Computed values

Calculations on BaSn(PO4)2 (C2/m) with r2SCAN yield an average surface energy γ_avg of the Wulff particle of 0.79 J m⁻², a percentage area of the main crystallographic form in the equilibrium habit of 51 %, a Wulff shape flatness of 1.3, an elongation of the Wulff shape of 1.13, a Wadell sphericity of the Wulff polyhedron of 0.87 and a formation energy of a 5-nanometer particle of -2.496 eV per atom.

With r2SCAN, we obtain for Rh2ZrSn (No. 139) a shear modulus of 67 GPa and a Young's modulus E of 181 GPa.

With a learned potential, on slabs that it relaxed and DFT didn't, we obtain for TcB3O8 (No. 4) a Wulff-averaged surface energy from slabs optimized by a machine learning interatomic potential without DFT relaxation of 0.14 J m⁻², a Wulff area fraction of the main facet family from slabs relaxed with a machine-learning potential but not with DFT of 73 %, an equilibrium morphology flatness from MLFF-optimised slabs without DFT re-optimisation of 3.18, an equilibrium morphology elongation (slabs optimised with an ML potential, not with DFT) of 4.99 and a Wulff particle sphericity Ψ (surface slabs relaxed by a machine-learning force field, not DFT) of 0.47.

With r2SCAN, we obtain for vanadium diboride (No. 166) a density of 4.85 g cm⁻³, an energy relative to competing phases of 97 meV atom⁻¹, a cohesion energy of 6.36 eV per atom and a density of states at the Fermi level of 0.15 per eV per atom. Measurements on VB2 (P6/mmm) find a cohesive energy of 438.2 kcal/mol, or 6.334 eV per atom (derived from the formation enthalpy). Measurements on VB2 (hexagonal, P6/mmm) find a density of 5.1 g/cm³ (theoretical density).

Calculations on YbGa7Al7SiAs16 (No. 5) with HSE06 yield a ΔHf of -0.48 eV per atom.

Calculations on Zn2PtO4 (No. 8) with r2SCAN yield a density of 8.26 g cm⁻³, an energy relative to competing phases of 13 meV atom⁻¹ and a cohesion energy of 4.05 eV per atom.

Calculations on the (01-14) Y5Cu4Bi3 surface (No. 164) with r2SCAN yield a surface energy γ of 0.80 J m⁻².

With r2SCAN, we obtain for LaHfSb (No. 139) a magnetization M of 0.00 μB/atom.

With HSE06, we obtain for GeSi8 (No. 141) a computed energy band gap of 1.10 eV.

With r2SCAN, we obtain for a H_i center in Mg2B (No. 164) (remark: in a cell of 18 atoms) a binding energy (BE) of one additional H atom of -0.13 eV and a volume occupied by a single inserted H atom of 3.4 Å³.

Calculations on As on Se's site in CuMgZn2AlSe2S3 (C2221) with the study of a defect (r2SCAN, along one configuration coordinate) yield a room-temperature spectral width of the acceptor emission of 0.35 eV and a defect Huang-Rhys factor S of 14.2.

Calculations on the (0001) Sc3Hg2C2 surface (No. 166) with r2SCAN yield a surface energy γ of 0.52 J m⁻².